First-principles data

- Re in P63/mmc, carbon diffusing interstitially: r²SCAN+rVV10 on rescaled r²SCAN geometries (remark: the same calculation in r2SCAN missed its lab check on diffusivities) energy barrier to diffusion parallel to the (001) plane uncorrected for zero-point vibrations 2.52 eV, E_m in the (001) plane (incl. r2SCAN ZPE) 2.47 eV